crystal; space group; case; method; remark; result
CsK2RbAu2P2; Pm; -2% biaxial strain in the (001) plane; DFT (PBEsol); -; "E(ε) − E(0) 1.709 meV atom⁻¹; mean biaxial stress (tension positive) -0.475 GPa"
BaYCuSe3; Cmcm; -; DFT-LDA; -; computed Eg^dir 1.147 eV
orthorhombic lanthanum tantalate; -; (010) plane strained biaxially by -2.4%; PET-MAD-S 1.6 (machine-learned potential); -; "E(ε) − E(0) 19.55 meV atom⁻¹; mean biaxial stress (tension positive) -9.934 GPa"
SrUO4; R-3m; -; r2SCAN meta-GGA; -; total (electronic + ionic) dielectric constant 19.3
Pt-Pd compound PtPd; I4_1/amd, No. 141; -; TM; -; "DOS within ~0.2 eV of EF 1.914 states/eV per atom; average Fermi velocity 2.841 10⁵ m/s"
strontium zinc oxide Sr2ZnO3; Imm2, No. 44; -; HSE06 hybrid DFT; -; atomic volume 15.2 Å³/atom
MgHg4STe4; Imm2, No. 44; uniaxially strained by -1% along [001]; N12; -; "E(ε) − E(0) 0.243 meV atom⁻¹; uniaxial stress σ (positive in tension) -0.211 GPa"
IrSbP; P2_1/c, No. 14; (001) plane strained biaxially by -3%; r2SCAN+SOC; -; "E(ε) − E(0) 42.79 meV atom⁻¹; mean biaxial stress (tension positive) -12.79 GPa"
niobium cadmium iodide NbCdI4; C2/m, No. 12; -; r2SCAN+D3(BJ); -; E_f -0.66 eV/atom
ordered Cd0.5Zn0.5S; Pmc2_1, No. 26; -; evGW@r2SCAN; -; computed electronic band gap 3.11 eV
calcium cadmium oxide CaCd7O8; P3m1, No. 156; -; r2SCAN meta-GGA; doubtful; "average electronic part of the relative permittivity 5.392; polarization-averaged long-wavelength refractive index 2.322"
SrPtZn2; R3m; -; DFT (PBEsol); -; E_f -0.52 eV/atom